## Mn2AlB2 MAB phase (Cmmm)
DFT (PBEsol) results
formation energy: -0.54 eV per atom

## ordered Ba₀.₅Sr₀.₅Hf₀.₅Ti₀.₅O₃ (F4̄3m)
DFT (PBE) results
volume: 13.6 Å^3/atom

## KBiCl₄, 2D form
DFT (PBEsol) results
electron affinity: 4.71 eV

## Ta₂V₃CN₄ (P3m1)
DFT (PBE) results
volume: 9.8 Å^3/atom

## Mn2P2S3Se3 (R3), +3% biaxial strain in the (0001) plane
r²SCAN0 results
magnetization M: 0.00 μB/atom

## IrCu (R-3m), started as C2/m
DFT (r2SCAN) results
Fermi velocity averaged over the Fermi surface: 3.986 10⁵ m/s

## Ge₂Bi₂O₅ (P3̄m1)
DFT-LDA results
electronic DOS in a window of about ±0.2 eV centered on the Fermi energy: 0.088 states/eV per atom

## Cd3ZnCl8, sheet
RPBE results
electron affinity: 3.24 eV

## Cu2InScO4 (P2/m)
DFT (PBEsol) results
effective mass of electrons: 0.68 m0

## V2CoNiSi8 (R3m), -1% biaxial strain in the (0001) plane
DFT (PBE) results
electronic DOS in a window of about ±0.4 eV centered on the Fermi energy: 0.440 states/eV per atom
strain-induced change in total energy: 2.739 meV atom⁻¹
average in-plane stress (tensile positive): -3.174 GPa

## Sr₅V₃Fe₂O₁₅ (P3̄m1)
DFT (r2SCAN) results
maximum site-projected spin moment: 3.960 μB

## RbSbF₆ (R3̄)
SevenNet-l3i5 (machine-learned potential) results
formation energy: -2.63 eV per atom